Calculated properties

1. bare (110)-oriented molybdenum surface, surface Mo atom (bonded to 10 Mo, and to C of the adsorbate; level with the adsorbate-free surface's top heavy atom; one of 8 alike) beside the adsorbed product of the step AlMe* → Al* + Me* (earlier: AlMe3 monomer dissociates at its bond to Me, then the fragment gives Me to the face), adsorbed at a surface density of 0.89 × 10¹⁴ per cm²: r2SCAN on r2SCAN+rVV10 geometries (remark: the product may have lower forms) Q_Bader of Mo (ground state) 0.12 e, net Bader charge of the core-ionized molybdenum atom, core-hole charge included -0.31 e, initial-state ΔBE(Mo 3d5/2) range across like atoms (max − min) 0.08 eV